First-principles data

## aqueous equilibrium [Ce(H2O)9]⁴⁺ ⇌ [Ce(OH)(H2O)7]³⁺ + H2O + H⁺
PBE0-D3(BJ)/SMD//B3LYP-D4 with 12 explicit outer waters results
remark: the same calculation in ωB97M-V/SMD missed its lab check; the method's mean absolute error on like measurements is 2.2 log units
acid dissociation constant (pKa) at 25 °C: -3.6

## amorphous ternary oxide containing indium and zinc in a mole ratio of 1 to 1, O atom (neighbours Zn at 1.94 Å (which has 3 O), Zn at 2.03 Å (4 O), Zn at 2.04 Å (4 O), In at 2.10 Å (5 O); 1.7 Å from the defect) at an O vacancy (charge +2; the missing O was bonded to 1 In and 3 Zn; nearest metals Zn at 2.0 Å, Zn at 2.2 Å, Zn at 2.5 Å, In at 2.6 Å and Zn at 3.4 Å), 1 eV broadening applied, energy calibrant: measured ZnO peak
LAK with a full core hole on r²SCAN geometries results
remark: such values missed their lab check; a learned potential made the glass
onset energy of the oxygen K-edge NEXAFS spectrum at the 0.25 Mb level: 531.91 eV
spectral centroid E_c of the oxygen K-edge absorption in the range 528 to 548 eV: 538.47 eV
energy position of peak 1 of 3 in the O K-edge X-ray absorption near-edge structure: 533.6 eV
energy of the 2nd of 3 maxima in the oxygen K-edge X-ray absorption spectrum: 536.2 eV
position of the 3rd of 3 oxygen K-edge X-ray absorption peaks: 539.0 eV

## amorphous Si44N62H26 (a model of SiN:H at 20 at.% H concentration), one He atom, diffusion bottleneck in one simulation cell, ring of 10 Si + 10 N, center 1.69 Å from the nearest unperturbed host atom, closest contact d(He–H) = 1.94 Å
r²SCAN on r²SCAN+rVV10 geometries results
remark: not checked against measurements; the glass is a bond-switching model
permeation barrier (highest point on the lowest-barrier path through the glass, relative to the free gas): 0.37 eV
migration energy E_m (deepest site to the peak of the lowest-barrier path across the glass): 0.38 eV

## InGaZnO4 (space group P2/m), vacancy of O, with its cations ordered, on the O site with 1 Ga + 3 In neighbours at a mean 2.15 Å, net spin 0 μB at charge +2 and 1 μB at charge +1, in a metastable form at charge +1
r²SCAN results
remark: one charge is never the lowest (negative U); one charge would lose its carrier to a band; such values missed their lab check
relaxation energy in charge state +2, from the equilibrium geometry of charge state +1: 0.80 eV
S (q = +2, from the q = +1 geometry): 30
energy of the effective phonon mode at charge +2, 1D configuration coordinate for the +2/+1 transition: 21 meV
energy of the effective phonon mode at charge +1, 1D configuration coordinate for the +2/+1 transition: 17 meV
free-to-bound emission linewidth at 0 K (hole capture in charge state +1): 0.42 eV

## a-SiO2 with 4.1 OH/nm², reaction O-H* + (O)2MoCl3* → (O)3MoCl2* + HCl (later ligand exchange; following O-H* + MoCl5 → O-MoCl4* + HCl and then O-H* + O-MoCl4* → (O)2MoCl3* + HCl; the grafted Mo is bonded to two O of the surface), 1.45 nm² surface cell
r²SCAN+rVV10 results
remark: one patch of a glass that a learned potential made
ZPE correction to E_a: -0.11 eV
ZPE correction to the reaction energy, with separated products as the final state: -0.14 eV

## amorphous TiO2, reaction Ti-O + H2O → Ti-OH + H-O of one molecule with one Ti-O bond, at one 2.02 Å bond picked as typical, with the attacked Ti bonded to 6 O, and the leaving O to 3 Ti at angles of 101° and 138° to the bond, in the product
r²SCAN+rVV10 results
remark: a learned potential made the glass; other bonds change too; the attacked bond doesn't fully break
net Bader charge of the titanium atom under attack: 2.35 e
partial charge (Bader) on the leaving O: -1.30 e
QTAIM charge of the molecule's O atom: -1.25 e
Bader effective charge of the H atom that undergoes transfer: 0.64 e

## Ta at the Ru(0001)/TiN(001) coincidence interface, areal solute density 1/1.01 nm⁻², commensurate 16:11 surface cells, θ = 4.3°, ε(TiN) = 3.1%, -0.2%
GGA-PBEsol results
remark: the same calculation in r2SCAN missed its lab check; an idealized interface, with no sites tried inside the TiN
Rice-Wang change in work of separation per solute atom, solute on the TiN fracture surface (negative if embrittling): 5.17 eV

## unsupported 7-cation-layer (110) slab cleaved from ferroelectric o-Hf0.5Zr0.5O2 (Pca21), P ∥ c, alternating Hf/Zr planes, unpassivated
r²SCAN+rVV10 results
remark: the same calculation in HSE06 missed its lab check; the k-mesh can miss a band edge
ionisation energy from the bulk band edge (face with the higher vacuum level): 6.29 eV
ionization energy from the bulk VBM at the surface with the lower vacuum level: 6.15 eV

## diamond cubic Si (space group Fd-3m), Cu_i–In_Si, charge 0, atom: Cu with 9 Si at 2.41 to 2.85 Å and 1 In at 2.69 Å, part of the defect
r²SCAN ΔSCF results
remark: such values missed their lab check, which had only other elements; one k-point can split like atoms by about 0.3 eV
Cu 2p BE shift referenced to the Cu_i defect with charge +1: -0.51 eV
initial-state Cu 2p binding-energy shift with respect to the Cu interstitial with charge +1: -0.52 eV
final-state contribution to the Cu 2p core-level shift relative to interstitial Cu in charge state +1: 0.01 eV

## the aqueous cleavage of the Si-O bond of SiH-O at a corner of the cage Si4O6, whose other corners bear H (a cluster model of hydrogen silsesquioxane) by water, 3 further explicit waters, in pure water, associative path
r²SCAN-D4/SMD//B3LYP-D4 results
remark: this method missed its lab check; the change with temperature is unreliable
log10 of the pseudo-first-order Eyring rate constant per bond in s⁻¹ at 80 °C in pure water: 5.7
log10 of the pseudo-first-order Eyring rate constant per bond in s⁻¹ at 160 °C in pure water: 5.5

## an isolated pair of neutral C and K atoms, lowest electronic state found, relative to the separate atoms
scalar-relativistic MP2 results
remark: not checked against measurements
V(r = 0.35 Å): 791.1 eV
V(r = 0.4 Å): 570.2 eV
V(r = 0.45 Å): 426.4 eV
V(r = 0.5 Å): 328.9 eV
V(r = 0.6 Å): 204.1 eV
V(r = 0.7 Å): 123.6 eV

## wurtzite-type GaN with calcium substituted on 25% and tantalum on 12.5% of the cation sites, fully relaxed, one Ga30Ca12Ta6N48 SQS, uniform switching through the layered hexagonal (P6_3/mmc) structure
HSE06 on r²SCAN+rVV10 geometries results
remark: not checked against measurements
transition-state energy for polarization switching, relative to the initial polar state: 232.9 meV per formula unit

## Si28B24N54C8H10 model of amorphous SiBCN with 8 at.% hydrogen, reaction Si-N + NH3 → Si-NH2 + H-N of one molecule with one Si-N bond, one typical site, r(Si–N) = 1.67 Å, CN of attacked Si = 3 N + 1 C, CN of leaving N = 3 Si, θ(Si–N–Si) = 124°, 140° from the reacting bond
r²SCAN on r²SCAN+rVV10 geometries results
remark: barely checked against measurements; the glass is a bond-switching model; other bonds change too; this glass's gap and easiest reactions may be those of defects; probably about 0.2 eV too low, to judge by coupled cluster on molecules; the attacked bond doesn't fully break
transition-state energy relative to the gas-phase molecule and pristine glass: 4.46 eV
E_a (from the molecule's lowest state next to the bond): 1.46 eV

## BP (space group F-43m), Frank partial of vacancy type, Burgers vector 1/3⟨111⟩, line along ⟨110⟩, fault plane (111), lowest core structure found, dipole array with cores 13 Å apart
r²SCAN results
remark: not checked against measurements
smallest B-P bond distance at the B core: 1.86 angstrom
length of the most extended boron–phosphorus bond at the boron core: 2.14 angstrom
shortest B–B bond in the B dislocation core: 1.73 angstrom
longest B–B bond length in the B dislocation core: 1.89 angstrom

## TaC (space group Fm-3m), Al randomly substituted for Ta, 6% of Ta sites, equivalent to 2.9 per 100 total lattice sites
r²SCAN on PBEsol geometries results
N(E_F): 0.26 states/(eV atom)

## a-Al2O3 (7.2 OH/nm²), H2 adsorbed on a full inhibitor layer of (diethylamino)trimethylsilane (bound by SiMe3(NEt2) + H* → SiC3H9* + C4H11N; 2.7 per nm²), 1.11 nm² supercell
transition-state theory on HSE06-D3(BJ)//r²SCAN+rVV10 results
remark: r2SCAN+rVV10 missed its lab check on layers' densities and losses; one patch of a glass that a learned potential made; the slab has a lower form
log10 k_des (k_des in s⁻¹) for desorption of the intact molecule at 250 °C: 13.0
log10 k_des (k_des in s⁻¹) for desorption of the intact molecule at 350 °C: 12.9
log10 k_des (k_des in s⁻¹) for desorption of the intact molecule at 450 °C: 12.9